First-principles data

O-exchanged, initially bare TiN(100) (1.4 N nm⁻² replaced), reaction N(surface) + H2O(g) + 1/2 H2(g) → O(surface) + NH3(g), cell area 0.71 nm² by rev-vdW-DF2//r2SCAN+rVV10 (remark: not checked against measurements) -> mean reaction energy (from zero up to this coverage) -0.57 eV
bare Al(111) following hydrogen adsorption, 29.0 × 10¹⁴ cm⁻² H added, reaction H(g) → H(surface), cell area 0.83 nm² by rev-vdW-DF2//r2SCAN+rVV10 (remark: r2SCAN+rVV10 missed its lab check; a rebuilt layer, which a real surface needn't reach) -> mean reaction energy (from zero up to this coverage) -2.38 eV
rearranged model of NH2- and NH-bearing amorphous Si3N4 with F replacing NH2 at an areal density of 1.7 nm⁻², reaction NH2(surface) + HF(g) → F(surface) + NH3(g), cell area 1.16 nm² by RPBE//r2SCAN+rVV10 (remark: not checked against measurements; its edge-sharing tetrahedra may be unusually reactive; one patch of a glass that a learned potential made) -> mean reaction energy (from zero up to this coverage) -1.13 eV, mean reaction energy (from 0.9 per nm² up to this coverage) -1.05 eV
initially bare monoclinic ZrO2(-111), after adsorbing 5.3 HCl per nm², reaction HCl(g) → HCl(surface, split or whole), 1.33 nm² cell by HSE06//r2SCAN+rVV10 (remark: not checked against measurements; a rebuilt layer, which a real surface needn't reach) -> mean reaction energy (from zero up to this coverage) -1.40 eV, mean reaction energy (from 3.0 per nm² up to this coverage) -1.14 eV
initially clean NiAl(110) after adsorption of 8.7 H atoms per nm², reaction H(g) → H(surface), cell area 0.92 nm² by RPBE//r2SCAN+rVV10 (remark: r2SCAN+rVV10 missed its lab check) -> mean reaction energy (from zero up to this coverage) -2.40 eV
rearranged variant of OH/a-Al2O3 after 0.9 F-for-OH substitutions per nm², reaction OH(surface) + 1/2 F2(g) → F(surface) + 1/2 O2(g) + 1/2 H2(g), cell area 1.11 nm² by HSE06//r2SCAN+rVV10 (remark: not checked against measurements; one patch of a glass that a learned potential made) -> mean reaction energy (from zero up to this coverage) -0.90 eV
hydroxylated m-HfO2(001) (7.6 bridging OH nm⁻²) after exchange of 3.8 OH nm⁻² for Cl, reaction OH(surface) + 1/2 Cl2(g) → Cl(surface) + 1/2 O2(g) + 1/2 H2(g), cell area 1.05 nm² by RPBE//r2SCAN+rVV10 (remark: not checked against measurements) -> mean reaction energy (from zero up to this coverage) 1.40 eV
bare Mo(110) following hydrogen adsorption, 21.5 × 10¹⁴ cm⁻² H added, reaction H(g) → H(surface), cell area 0.84 nm² by rev-vdW-DF2//r2SCAN+rVV10 (remark: r2SCAN+rVV10 missed its lab check) -> mean reaction energy (from zero up to this coverage) -2.89 eV
rearranged variant of OH/a-InGaZnO4 after 0.9 Br-for-OH substitutions per nm², reaction OH(surface) + HBr(g) → Br(surface) + H2O(g), cell area 1.16 nm² by rev-vdW-DF2//r2SCAN+rVV10 (remark: not checked against measurements; one patch of a glass that a learned potential made) -> mean reaction energy (from zero up to this coverage) -1.11 eV
restructured bare (010) surface of β-Ga2O3 following adsorption of 7.3 hydrogen atoms per square nanometer, reaction H(g) → H(surface), cell area 1.37 nm² by r2SCAN+rVV10 (remark: not checked against measurements; a rebuilt layer, which a real surface needn't reach) -> mean reaction energy (from zero up to this coverage) -2.99 eV
bare Ni(110) following hydrogen adsorption, 2.9 × 10¹⁴ cm⁻² H added, reaction H(g) → H(surface), cell area 0.68 nm² by RPBE//r2SCAN+rVV10 (remark: r2SCAN+rVV10 missed its lab check; its electronic state is in doubt) -> mean reaction energy (from zero up to this coverage) -2.49 eV
initially bare AlN(10-10), after adsorbing 4.3 F per nm², reaction HF(g) → F(surface) + 1/2 H2(g), 0.93 nm² cell by r2SCAN+rVV10 (remark: not checked against measurements; a rebuilt layer, which a real surface needn't reach) -> mean reaction energy (from zero up to this coverage) -1.46 eV
initially clean (110) surface of RuO2 after 7.7 O per nm² have each been replaced by 2 Cl, reaction O(surface) + 2 HCl(g) → 2 Cl(surface) + H2O(g), cell area 1.18 nm² by r2SCAN+rVV10 (remark: not checked against measurements; a rebuilt layer, which a real surface needn't reach; its electronic state is in doubt) -> mean reaction energy (from zero up to this coverage) -1.16 eV, mean reaction energy (from 3.4 per nm² up to this coverage) -0.33 eV
hydroxylated bixbyite In2O3(111), with 3.4 bridging OH per nm², after replacing 2.3 OH per nm² by Br, reaction OH(surface) + 1/2 Br2(g) → Br(surface) + 1/2 O2(g) + 1/2 H2(g), 1.78 nm² cell by RPBE//r2SCAN+rVV10 (remark: not checked against measurements) -> mean reaction energy (from zero up to this coverage) 1.01 eV
initially bare Ru(0001), after adsorbing 15.9 O per nm², reaction H2O(g) → O(surface) + H2(g), 0.76 nm² cell by rev-vdW-DF2//r2SCAN+rVV10 (remark: r2SCAN+rVV10 missed its lab check) -> mean reaction energy (from zero up to this coverage) 0.10 eV
1L-MoS2 after adsorption of 2.9 H/nm², reaction H(g) → H(surface), cell area 1.40 nm² by rev-vdW-DF2//r2SCAN+rVV10 (remark: not checked against measurements) -> mean reaction energy (from zero up to this coverage) -0.97 eV